SnAuLaCa in F-43m, cubic, substitutional antimony on the tin site, 1 of 8 replaced by SCAN+rVV10 (remark: doubtful: it includes the strain energy of another functional's geometry) → substitution energy E_sub -0.61 eV
Mn2Ta2O7 in C2/m, (110) surface, 10.5 Å film by r2SCAN+rVV10 (remark: not the ground state) → ionization energy 5.98 eV